Calculated properties

clean m-HfO2(001), surface O atom (bonded to 2 Hf; level with the adsorbate-free surface's top heavy atom) beside reacted Cl2 (split into Cl (on Hf) and Cl (on O)), coverage = 0.95/nm2
functional: r2SCAN on r2SCAN+rVV10 geometries
remark: the surface is metastable, as it has a lower form; other products may be lower
Bader charge of O (ground state): -1.21 e
Bader charge of O (with the core hole, counting its charge): -0.72 e

(001)-oriented monoclinic ZrO2 after surface hydroxylation (7.5 × 10¹⁴ OH/cm² in bridging sites), surface O atom (bonded to 2 Zr, and to Al of the adsorbate; 0.6 Å below the adsorbate-free surface's top heavy atom) beside the adsorbed product of the step O-H* + AlCl3 → O-AlCl2* + HCl, coverage = 0.93/nm2
functional: r2SCAN on r2SCAN+rVV10 geometries
remark: the product may have lower forms
Bader charge of O (ground state): -1.45 e
Bader charge of O (with the core hole, counting its charge): -0.87 e